Calculated properties

r2SCAN ΔSCF predicts that interstitial Hf (Hf_i) in m-hafnium(IV) oxide (charge +4, atom: Hf with 7 O at 1.97 to 2.43 Å and 1 Hf at 2.67 Å, part of the defect) (remark: such values missed their lab check, which had only other elements; the frozen core may make Hf's shifts 10 to 20% too large) has a ΔEB(Hf 4f) relative to the perfect crystal of 0.65 eV, an initial-state Hf 4f binding-energy shift with respect to the pristine crystal of 0.81 eV and a final-state term of the Hf 4f CLS (referenced to the defect-free bulk) of -0.16 eV.
PBEsol ΔSCF on HSE06 geometries gives a Hf atom (bonded to 7 O at 2.03 to 2.33 Å; 0.2 Å into the amorphous HfO2 from the interface) in a stack of amorphous HfO2 film on amorphous SiO2 (remark: atoms' shifts narrowly missed their lab check; one small model of the interface; the frozen core made Hf's shifts 21% too large in test molecules) a Hf 4f XPS peak shift towards higher binding energy from the average position inside the amorphous HfO2 of 0.66 eV, an initial-state contribution to the Hf 4f core-level shift relative to the mean line inside the amorphous HfO2 of 0.52 eV and a core-hole screening contribution to the Hf 4f shift with respect to the average line in the interior of the amorphous HfO2 of 0.14 eV.